Nb2Rh3Ni3 in Pmmm, neutral Rh-on-Ni antisite (next to 4 Nb, 2 Ni and 6 Rh), 32-atom cell
functional: DFT-r2SCAN
mean radial displacement of the defect's first coordination shell (positive outward): 0.028 angstrom
largest atomic shift in the host crystal: 0.051 angstrom

LaNi4Zn2 in I4/mmm, neutral La vacancy, 28-atom cell
functional: DFT-r2SCAN
mean radial displacement of the defect's first coordination shell (positive outward): -0.100 angstrom
largest atomic shift in the host crystal: 0.374 angstrom

Hf2TaS2Se4 in P3m1, neutral vacancy on the selenium sublattice (site 4 of 4), 36 atoms/cell
functional: r2SCAN+D3(BJ)
mean radial displacement of the defect's first coordination shell (positive outward): 0.382 angstrom
largest atomic shift in the host crystal: 0.448 angstrom

hafnium gallium carbide Hf3GaC in Cmcm, neutral vacancy on the carbon sublattice, 30 atoms/cell
functional: DFT-r2SCAN
mean radial displacement of the defect's first coordination shell (positive outward): 0.039 angstrom
largest atomic shift in the host crystal: 0.057 angstrom

Sc3TaPt12 in P4/mmm, neutral Pt vacancy (site 1 of 5), 32-atom cell
functional: DFT-r2SCAN
mean radial displacement of the defect's first coordination shell (positive outward): -0.017 angstrom
largest atomic shift in the host crystal: 0.028 angstrom

Ga3AlP2Sb2 in C2, neutral gallium on the antimony site, 32 atoms/cell
functional: DFT-r2SCAN
mean radial displacement of the defect's first coordination shell (positive outward): -0.105 angstrom
largest atomic shift in the host crystal: 0.141 angstrom

Mo3VSe3Te5 in P3m1, neutral vanadium on the molybdenum site (site 2 of 3), 36 atoms/cell
functional: rVV10
mean radial displacement of the defect's first coordination shell (positive outward): -0.050 angstrom
largest atomic shift in the host crystal: 0.081 angstrom

hafnium niobium titanium carbide Hf2Nb2TiC5 in R3m, neutral vacancy on the niobium sublattice (site 1 of 2), 40 atoms/cell
functional: DFT-r2SCAN
mean radial displacement of the defect's first coordination shell (positive outward): 0.071 angstrom
largest atomic shift in the host crystal: 0.083 angstrom

intermetallic Y8Sn5Bi in I-4, neutral vacancy on the tin sublattice (site 2 of 2), 28 atoms/cell
functional: DFT-r2SCAN
mean radial displacement of the defect's first coordination shell (positive outward): 0.023 angstrom
largest atomic shift in the host crystal: 0.142 angstrom

vanadium molybdenum silicide V2MoSi in Ama2, neutral vacancy on the molybdenum sublattice, 32 atoms/cell
functional: DFT-r2SCAN
mean radial displacement of the defect's first coordination shell (positive outward): -0.001 angstrom
largest atomic shift in the host crystal: 0.113 angstrom

Sn4Ge5Si7 in P3m1, neutral vacancy on the germanium sublattice (site 5 of 5), 48 atoms/cell
functional: DFT-r2SCAN
mean radial displacement of the defect's first coordination shell (positive outward): -0.408 angstrom
largest atomic shift in the host crystal: 0.473 angstrom

Hf4S3Se5 in Pm, neutral Se vacancy (site 2 of 5), 24-atom cell
functional: r2SCAN+D3(BJ)
mean radial displacement of the defect's first coordination shell (positive outward): 0.050 angstrom
largest atomic shift in the host crystal: 0.054 angstrom